Within DFT-HSE06, LaBiO₄ (P2₁/c) is found to have a calculated electronic band gap of 3.1 eV.
Within DFT-r2SCAN, Ca₂InN (021) (Cmcm) is found to have a workfunction of 2.6 eV.
GdV₂O₄ (Pnma) was studied in DFT-r2SCAN, where its total magnetic moment per atom equals 0.0 Bohr magnetons per atom.
Mn₂₃B₆ (Fm-3m) was studied in DFT-r2SCAN, where its atomic volume equals 11 A^3/atom.
HgZn₃Se₄ (110) (Pmn2₁) was studied in DFT-r2SCAN, where its surface energy equals 0.3 J/m^2.
ZnNiSi₂O₆ (C2/c) was studied in r2SCAN+rVV10, where its calculated electronic band gap equals 3.3 eV.
A neutral vacant Se site in Na₂ZnSe₂ (Ibam) (Se-rich conditions) was studied in DFT-HSE06, where its E_f equals 3.2 eV.
Sm₂CuAs₃O (Pnma) was studied in DFT-r2SCAN, where its E_f equals -1.6 eV atom⁻¹.
Within DFT-HSE06, chalcopyrite AgAlTe₂ (carriers: electrons) is found to have a smallest vertical energy difference, up to 5 eV, between the electron band and the next band near the conduction band edge in HSE06 of 0.58 eV.
La₂PbTe (P4/mmm) was studied in r2SCAN+rVV10, where its calculated electronic band gap equals 0.0 eV.
ErAgPb (100) (F-43m) was studied in DFT-r2SCAN, where its workfunction equals 3.6 eV.
Within DFT-r2SCAN, monoclinic Cr₃S₄ is found to have a total magnetic moment per atom of 0.0 Bohr magnetons per atom.
Within DFT-r2SCAN, LaPt₂Zn₄ (P4₂/mnm) is found to have a crystal density of 10.67 g cm⁻³, a decomposition energy ΔE_d (compound minus competing phases) of -42 meV/atom, a cohesive energy (E_coh) of 3.77 eV atom⁻¹ and a density of states at the Fermi level of 0.40 per eV per atom.
CdAlON (Pca2₁) was studied in derived from HSE06, and from the study of doping limits (r2SCAN, against HSE06's band edges), where its width of the Fermi-level window between the doping limits equals 0.32 eV.
CsHgTl₃ (I4mm) was studied in DFT-r2SCAN, where its atomic volume equals 36 A^3/atom.
Within DFT-r2SCAN, LiSr₂Si₃ (Fddd) is found to have a mean E_vac for a set of vacancies of 1.31 eV.